Simulation summary

Within r²SCAN, Rb3AsF6 (R3) is found to have a theoretical least direct gap of 5.48 eV. Within HSE06, TaNb₃P₆O₂₄ (R3) is found to have a theoretical least direct gap of 0.78 eV. Within HSE06, Mg3Si2O5(OH)4 (P31m) is found to have a theoretical least direct gap of 6.28 eV and a theoretical band gap with spin-orbit coupling of 6.27 eV. potassium aluminum hydride (I4₁/a) was studied in HSE06, where its theoretical least direct gap equals 6.14 eV and its theoretical band gap with spin-orbit coupling equals 5.84 eV. Within HSE06, C₁₇H₁₆O₄S (Cc) is found to have a theoretical least direct gap of 4.44 eV and a theoretical band gap with spin-orbit coupling of 4.42 eV. Within r²SCAN, Cs4V2O3(SO4)4 (P-1) is found to have a theoretical least direct gap of 2.16 eV. YbRb₂Br₄ (I4/mmm) was studied in r2SCAN+rVV10, where its theoretical least direct gap equals 0.52 eV and its theoretical band gap with spin-orbit coupling equals 0.07 eV. Within HSE06, Ga₄Mn₃LaO₁₂ (Im3̄) is found to have a theoretical least direct gap of 4.40 eV. SnPbPoSe (R3m) was studied in HSE06, where its theoretical least direct gap equals 0.27 eV and its theoretical band gap with spin-orbit coupling equals 0.00 eV. garnet-type In₂Sr₃Ge₃O₁₂ was studied in r²SCAN, where its theoretical least direct gap equals 3.38 eV. LiCrVP₂O₈F₂ (P1) was studied in HSE06, where its theoretical least direct gap equals 2.55 eV. Within HSE06, C₁₅H₁₁BrO₃S (P1̄) is found to have a theoretical least direct gap of 3.92 eV and a theoretical band gap with spin-orbit coupling of 3.90 eV. BiCa₂Ba₂AsO (I4mm) was studied in HSE06, where its theoretical least direct gap equals 0.90 eV, its theoretical band gap with spin-orbit coupling equals 0.39 eV and its theoretical least direct gap with spin-orbit coupling equals 0.39 eV. In₂ZnF₄ (I4/mmm) was studied in HSE06, where its theoretical least direct gap equals 3.53 eV and its theoretical band gap with spin-orbit coupling equals 3.40 eV. C₁₅H₁₁Cl₂N₃O₂S (P1̄) was studied in HSE06, where its theoretical least direct gap equals 3.74 eV and its theoretical band gap with spin-orbit coupling equals 3.69 eV. C8H18Cl2N2O2Zn (P-1) was studied in r2SCAN+rVV10, where its theoretical least direct gap equals 5.37 eV. Within HSE06, potassium cobalt formate (P6₃22) is found to have a theoretical least direct gap of 4.94 eV. Cu₂V₃P₆TeO₂₄ (P1) was studied in HSE06, where its theoretical least direct gap equals 1.46 eV and its theoretical band gap with spin-orbit coupling equals 1.46 eV. Within HSE06, CaAtCl (C2/m) is found to have a theoretical least direct gap of 4.47 eV, a theoretical band gap with spin-orbit coupling of 3.71 eV and a theoretical least direct gap with spin-orbit coupling of 3.71 eV. CrNa₂H₂F₈ (C2/m) was studied in HSE06, where its theoretical least direct gap equals 3.40 eV. Ti₄CaO₈ (P1̄) was studied in HSE06, where its theoretical least direct gap equals 1.70 eV. Within HSE06, Cd₃Na₂Br₈ (C2/m) is found to have a theoretical least direct gap of 4.08 eV, a theoretical band gap with spin-orbit coupling of 3.88 eV and a theoretical least direct gap with spin-orbit coupling of 3.97 eV. PuNaK₂F₆ (P2₁/c) was studied in HSE06, where its theoretical least direct gap equals 3.93 eV. PdY₆Br₁₀ (P1̄) was studied in HSE06, where its theoretical least direct gap equals 0.84 eV and its theoretical band gap with spin-orbit coupling equals 0.71 eV. SnK₂O₂ (P2₁2₁2₁) was studied in r²SCAN, where its theoretical least direct gap equals 2.67 eV and its theoretical band gap with spin-orbit coupling equals 2.67 eV. Within HSE06, Ga₅Sc₃O₁₂ (Ia3̄d) is found to have a theoretical least direct gap of 5.45 eV and a theoretical band gap with spin-orbit coupling of 5.45 eV. C₁₇H₁₅ClO₂S (P1̄) was studied in HSE06, where its theoretical least direct gap equals 4.30 eV and its theoretical band gap with spin-orbit coupling equals 4.17 eV. Within HSE06, AlRb₂Br₅ (I4mm) is found to have a theoretical least direct gap of 4.43 eV and a theoretical band gap with spin-orbit coupling of 4.39 eV. Ta₄S₉Br₈ (I4mm) was studied in HSE06, where its theoretical least direct gap equals 1.87 eV, its theoretical band gap with spin-orbit coupling equals 1.80 eV and its theoretical least direct gap with spin-orbit coupling equals 1.85 eV. HgLi₂SI₂ (Cmc2₁) was studied in HSE06, where its theoretical least direct gap equals 4.03 eV, its theoretical band gap with spin-orbit coupling equals 3.78 eV and its theoretical least direct gap with spin-orbit coupling equals 3.78 eV. VPbCaCl₆ (P3̄1c) was studied in HSE06, where its theoretical least direct gap equals 3.62 eV and its theoretical band gap with spin-orbit coupling equals 2.86 eV. Within HSE06, Pb2TeI2 (P-3m1) is found to have a theoretical least direct gap of 2.00 eV, a theoretical band gap with spin-orbit coupling of 1.09 eV and a theoretical least direct gap with spin-orbit coupling of 1.09 eV.